Compound & Case & Theory & Remark & Solute binding energy relative to a substitutional site in bulk Cu, negative if bound [eV] \\
\hline
Bi at the Σ13 symmetric tilt grain boundary of fcc Cu with boundary plane (431) and tilt axis [-111] & substituting on the most open Cu site, one solute atom per 0.98 nm² & r²SCAN & this method missed its lab check & -1.47 \\